{"compound": "CdZn3Se3Te", "space_group": "Imm2", "method": "GLLB-SC", "calculated band gap [eV]": 1.10}
{"compound": "hexagonal Fe₂BC", "space_group": "P6̄m2, No. 187", "method": "EV93", "magnetic moment [μB/atom]": 0.08}
{"compound": "Hf4Zr4Mo3WIr4", "space_group": "P-43m", "system": "+3% biaxial strain in the (001) plane, other dimensions held", "method": "r2SCAN+SOC", "density of states within about 0.4 eV of the Fermi level [states/eV per atom]": 0.822, "energy relative to the unstrained cell [meV/atom]": 42.30, "mean in-plane stress, positive in tension [GPa]": 11.88}
{"compound": "CrFe5In2", "space_group": "I4/mmm", "method": "PBEsol", "lowest optical phonon at the zone centre (negative if imaginary) [cm⁻¹]": 97.89}